## S8Sn2TiV in P2/m, #10
r²SCAN+D3(BJ) results
net magnetization: 0.1 Bohr magnetons per atom

## MgMnF4 in C2/c, (001) surface, 5.5 Å film
r²SCAN+rVV10 results
net magnetization: 0.8 Bohr magnetons per atom

## LiMnIrO6 in P312
r²SCAN+rVV10 results
remark: doubtful: the run may have ended in a false, metastable or unconverged electronic or spin state
net magnetization: 0.6 Bohr magnetons per atom

## AlMnPtTi in F-43m, #216, (110) face, 8.5 Å film
TASK results
remark: doubtful
net magnetization: 1.0 Bohr magnetons per atom

## NpO in Fm-3m, #225
MS-PBEl results
net magnetization: 1.7 Bohr magnetons per atom

## AgAu2Cu2Ni4 in Cm, #8
GGA-PBEsol results
net magnetization: 0.1 Bohr magnetons per atom

## Co3Cu in R-3m, #166, (11-20) face, 7.4 Å film
HSE results
remark: doubtful: the cells may be in different spin or electronic states, so their differences needn't come from the stated change
net magnetization: 1.5 Bohr magnetons per atom

## Fe3Ni5 in Cmmm, #65
HSE results
net magnetization: 1.7 Bohr magnetons per atom

## GaPt3, slab cut parallel to the (101) plane, about 9 Å thick, with Co for the outermost Pt
GGA-PBEsol results
net magnetization: 0.5 Bohr magnetons per atom

## MnNi2 in I4_1/amd, #141
PBEsol+SOC results
net magnetization: 1.4 Bohr magnetons per atom

## Ce2HLiO3 in Immm, #71
PBEsol+SOC results
net magnetization: 0.2 Bohr magnetons per atom

## Mn4OsSi in P2/m, #10
HSE results
net magnetization: 2.5 Bohr magnetons per atom

## BaO5RhSr2 in Immm, #71, (010) face, 5.9 Å film
rVV10+SOC results
net magnetization: 0.1 Bohr magnetons per atom

## SrCuCrAs2 in I-4m2, (100) surface, 4.0 Å film
HSE results
net magnetization: 0.6 Bohr magnetons per atom

## Cr6PtRh5 in Immm, #71, (001) face, 5.6 Å film
GGA-PBEsol results
remark: doubtful: the cells may be in different spin or electronic states, so their differences needn't come from the stated change
net magnetization: 0.5 Bohr magnetons per atom

## Al3EuMg in F222, #22
SCAN+rVV10 results
net magnetization: 1.4 Bohr magnetons per atom